Simulation summary

triclinic silica [P-1] / r²SCAN+rVV10 / bulk elastic modulus 15 GPa; vs experiment: SiO2 (amorphous): bulk modulus = 36.5 GPa (isothermal)
rhombohedral Zn15Cu2Zr2 [R-3m] / DFT (r2SCAN) / bulk elastic modulus 116 GPa
W2Re2AlSi7 [Imm2] / DFT (r2SCAN) / bulk elastic modulus 234 GPa
tetragonal Ta5Te4 [I4/m] / DFT-PBEsol / bulk elastic modulus 100 GPa
cubic PtLi2Sb [F-43m] / r²SCAN+rVV10 / bulk elastic modulus 92 GPa
orthorhombic IrLa2Si3 [Fmmm] / r²SCAN+rVV10 / bulk elastic modulus 106 GPa
B4AsP3 [I-42m] / r²SCAN+rVV10 / bulk elastic modulus 164 GPa
CdZn7As8O28 [P1] / DFT-PBEsol / bulk elastic modulus 105 GPa